{"formula": "HF/trifluoroacetic acid at 270 °C and 15000 Pa", "xc": "B3LYP-D3(BJ)", "remark": "the pressure is the additive's, beside 1,000 Pa of HF", "transition state energy ETS with the helper molecule on nitride [eV]": -0.45, "transition-state energy ETS for the additive-assisted reaction on oxide [eV]": 0.26}